DFT results

We ran rev-vdW-DF2 on Zr2HfC3 [No. 164] and found that its formation energy is -1.05 eV per atom.

We ran DFT-PBEsol on Ir2CuAl [No. 123] and found that its formation energy is -0.35 eV per atom.

When TaTiNbN3 [No. 107] is calculated with PW91 (remark: doubtful: it includes the strain energy of another functional's geometry), the formation energy is -1.20 eV per atom.

Experiment gives InN (P63mc) a formation enthalpy of -4.2 kcal/mol (298 K). When wurtzite InN is calculated with DFT (LDA) (remark: doubtful: it includes the strain energy of another functional's geometry), the formation energy is -0.21 eV per atom.

We ran DFT-PBEsol on ScTi2B6 [R-3m] and found that its formation energy is -1.04 eV per atom.

Experimentally, ScN (Fm-3m) has a formation enthalpy of -284.5 kJ/mol (single crystal, 298 K). When rock-salt ScN [No. 225] is calculated with PBEsol+SOC (remark: doubtful: it includes the strain energy of another functional's geometry), the formation energy is -2.09 eV per atom.

When Ba2NCl [No. 166] is calculated with DFT-r2SCAN, the formation energy is -1.61 eV per atom.

We ran DFT-PBEsol on TiNbC2 [No. 141] and found that its formation energy is -0.82 eV per atom.